{"compound": "YScCu₂O₂Se₂", "space_group": "P4mm", "method": "DFT-LDA", "theoretical largest gap near E_F [eV]": 1.028, "theoretical electronic gap between occupied and empty levels [eV]": 1.028}
{"compound": "CoPt₂(100)", "space_group": "I4/mmm", "system": "6.7 Å thick film", "method": "DFT (PBEsol)", "magnetic moment [μ_B/atom]": 0.95}
{"compound": "ScAs", "space_group": "P6₃/mmc", "system": "Mg substitutional on Sc, 1/16 substitution", "method": "DFT (PBEsol)", "substitutional energy [eV]": 2.12}
{"compound": "half-Heusler TiNiGe(110)", "system": "5.9 Å thick film", "method": "DFT (r2SCAN)", "specific surface energy [J/m²]": 2.41}
{"compound": "PdZn₅", "space_group": "P6̄2m", "method": "HISS", "density of states within about 0.4 eV of the Fermi energy [states/eV per atom]": 0.206}
{"compound": "La₂Pt₃AgSn₄", "space_group": "P4̄m2", "method": "DFT (PBEsol)", "density of states within about 0.4 eV of the Fermi energy [states/eV per atom]": 0.462}
{"compound": "ordered ScSe₀.₈S₀.₂", "space_group": "I4/m", "system": "Cl substitutional on Se, 1/12 substitution", "method": "vdW-DF2", "remark": "doubtful: it includes the strain energy of another functional's geometry", "substitutional energy [eV]": 0.55}
{"compound": "BaSrPt8B2", "space_group": "P6/mmm", "system": "neutral Ba interstitial, 36-atom cell", "method": "r²SCAN+D3(BJ)", "remark": "doubtful: a label or description may not fit the structure that was computed", "density of states within about 0.4 eV of the Fermi energy [states/eV per atom]": 0.415}
{"compound": "Sr₂Ag₂SeTeF₂", "space_group": "P4mm", "system": "Y substitutional on Sr (site 1 of 2), 1/8 substitution", "method": "PET-OMAD-S (machine-learned potential)", "substitutional energy [eV]": 0.52}
{"compound": "Cs₂TlVSe₄", "space_group": "I4̄2m", "method": "DFT (PBEsol)", "elastic modulus C33 [GPa]": 55.14, "elastic modulus C44 [GPa]": 0.62, "isotropic Poisson ratio (VRH)": 0.384}
{"compound": "Au₅Cu", "space_group": "P6̄2m", "system": "neutral Au vacancy (next to 10 Au and 2 Cu), 36-site supercell", "method": "hybrid DFT (HSE06)", "density of states within about 0.4 eV of the Fermi energy [states/eV per atom]": 0.276}
{"compound": "Y₃PSb₂(110)", "space_group": "I4/mmm", "system": "11.9 Å thick film", "method": "DFT (PBEsol)", "specific surface energy [J/m²]": 0.62}
{"compound": "Mo4S5Se2Te", "space_group": "Pm", "system": "sheet, 1 layer", "method": "HISS", "electron band mass [m_e]": 0.43}
{"compound": "MgCu₂GeSe₄(100)", "space_group": "I4̄2m", "system": "11.4 Å thick film", "method": "PET-OMat-S (machine-learned potential)", "specific surface energy [J/m²]": 0.63}
{"compound": "Ta₂Nb₉", "space_group": "C2/m", "system": "neutral Nb vacancy (site 3 of 5), in the niobium-rich limit, using a cell of 33 atoms", "method": "rev-vdW-DF2", "remark": "doubtful: it includes the strain energy of another functional's geometry", "defect formation energy [eV]": 3.05}
{"compound": "BeZnTe2", "system": "(010) film, about 8 Å thick ({11-20} on the underlying hexagonal axes), with S for the outermost Te", "method": "DFT (PBEsol)", "mean distance to the closest neighbouring atom [Å]": 2.278, "separation of the outermost nuclei along the surface normal [Å]": 6.212, "nearest-neighbor distance between a substituted site and the rest of the film [Å]": 1.993}